Calculated properties

Calculations on Mg$_{2}$SbN [P6$_{3}$/mmc] (temperature: 300) with PET-OMat, anharmonic (SCPH), static frequency at 300 K, on a structure that the potential relaxed and DFT didn't yield a static frequency of the lowest-lying zone-centre optic mode at 300 K by SCPH with a machine-learning interatomic potential of 30 cm-1.